Simulation summary

orthorhombic scandium vanadium cobalt boride (ScVCoB6) (Pbam)
functional: DFT (r2SCAN)
shear modulus: 213 GPa
Young's modulus: 500 GPa

monoclinic lithium nickel iron oxide (Li2NiFe2O5) (C2/c)
functional: r2SCAN+U
shear modulus: 99 GPa
Young's modulus: 245 GPa

hexagonal vanadium molybdenum nitride (VMo4N6) (P6322)
functional: DFT (r2SCAN)
shear modulus: 174 GPa
Young's modulus: 430 GPa

Sc3CrN (P-1)
functional: DFT (PBEsol)
shear modulus: 48 GPa
Young's modulus: 121 GPa

trigonal strontium technetium oxide (Sr7Tc9O27) (P-31m)
functional: DFT (r2SCAN)
shear modulus: 92 GPa
Young's modulus: 238 GPa

trigonal AlMo2(BO3)3 (P-3c1)
functional: r2SCAN+U
shear modulus: 103 GPa
Young's modulus: 265 GPa

orthorhombic barium cobalt zinc arsenide (BaCoZnAs2) (Imma)
functional: DFT (r2SCAN)
shear modulus: 27 GPa
Young's modulus: 70 GPa

tetragonal iridium tantalum oxide (IrTaO4) (I41md)
functional: DFT (r2SCAN)
shear modulus: 88 GPa
Young's modulus: 236 GPa

orthorhombic calcium scandium oxide (CaSc2O4) (Pnma)
functional: DFT (r2SCAN)
shear modulus: 92 GPa
Young's modulus: 231 GPa

cubic SnTe
functional: r2SCAN+rVV10
shear modulus: 32 GPa
Young's modulus: 78 GPa
measured: shear modulus = 19.7 GPa (ultrasonic pulse echo), Young's modulus = 51.2 GPa (ultrasonic pulse echo)

tetragonal hafnium vanadium carbide (Hf3V2C2) (I4/mmm)
functional: DFT (r2SCAN)
shear modulus: 101 GPa
Young's modulus: 251 GPa

rutile MgF2 (P42/mnm)
functional: DFT (r2SCAN)
shear modulus: 55 GPa
Young's modulus: 141 GPa
measured: shear modulus = 54.7 GPa, Young's modulus = 138.5 GPa (tetragonal)

orthorhombic Tl2TeO6 (P212121)
functional: r2SCAN+rVV10
shear modulus: 38 GPa
Young's modulus: 103 GPa

monoclinic MgScAlSiN4 (Pc)
functional: DFT (r2SCAN)
shear modulus: 89 GPa
Young's modulus: 228 GPa

trigonal La-Pt-Bi compound La2Pt5Bi (P-3m1)
functional: DFT (r2SCAN)
shear modulus: 24 GPa
Young's modulus: 64 GPa

Heusler Pd2MnAl (Fm-3m)
functional: DFT (r2SCAN)
shear modulus: 40 GPa
Young's modulus: 111 GPa

triclinic rubidium cobalt titanium fluoride (RbCo5Ti5F36) (P-1)
functional: r2SCAN+U
shear modulus: 9 GPa
Young's modulus: 21 GPa

cubic calcium chromium telluride (CaCr2Te4) (Fd-3m)
functional: r2SCAN+rVV10
shear modulus: 9 GPa
Young's modulus: 25 GPa

orthorhombic Si3PCl (Pca21)
functional: r2SCAN+rVV10
shear modulus: 20 GPa
Young's modulus: 50 GPa

trigonal sodium indium arsenide (NaIn4As3) (P-3m1)
functional: r2SCAN+rVV10
shear modulus: 19 GPa
Young's modulus: 49 GPa

monoclinic manganese iron oxide (MnFeO3) (Cc)
functional: r2SCAN+U
shear modulus: 78 GPa
Young's modulus: 206 GPa

tetragonal Mn8Al4B8PoO24S (P-42m)
functional: r2SCAN+U
shear modulus: 56 GPa
Young's modulus: 147 GPa

tetragonal Mn-Zn compound MnZn2 (I4/mmm)
functional: DFT (r2SCAN)
shear modulus: 46 GPa
Young's modulus: 119 GPa

trigonal Be13C5N2 (P-3m1)
functional: DFT (r2SCAN)
shear modulus: 90 GPa
Young's modulus: 235 GPa

cubic copper manganese gallium selenide (CuMn4GaSe8) (F-43m)
functional: DFT (r2SCAN)
shear modulus: 23 GPa
Young's modulus: 61 GPa

trigonal ScFeAsTe (P3m1)
functional: DFT (r2SCAN)
shear modulus: 24 GPa
Young's modulus: 65 GPa

tetragonal strontium vanadium oxide (Sr8V8O23) (I4/mmm)
functional: DFT (r2SCAN)
shear modulus: 94 GPa
Young's modulus: 239 GPa

orthorhombic cadmium scandium sulfide (CdSc2S4) (Imma)
functional: DFT (r2SCAN)
shear modulus: 37.5 GPa
Young's modulus: 94.9 GPa

triclinic CsGa3Te8Cl12 (P1)
functional: r2SCAN+rVV10
shear modulus: 3 GPa
Young's modulus: 9 GPa

tetragonal sodium lithium sulfide (NaLiS) (P4/nmm)
functional: r2SCAN+rVV10
shear modulus: 27 GPa
Young's modulus: 66 GPa

rhombohedral lithium beryllium aluminum oxide (LiBe2AlO4) (R3m)
functional: DFT (r2SCAN)
shear modulus: 138 GPa
Young's modulus: 331 GPa

triclinic chromium vanadium oxide (CrV3O7) (P-1)
functional: r2SCAN+U
shear modulus: 101 GPa
Young's modulus: 262 GPa